Computed values

CCHCO adsorbate on Ir(211) by rev-vdW-DF2 => d$_{min}$(C–Ir), adsorbate C to surface Ir 2.02 Å, r$_{max}$(C–C), adsorbate-internal bonds 1.48 Å, C–H bond length in the adsorbate 1.10 Å, C–O bond length in the adsorbate 1.21 Å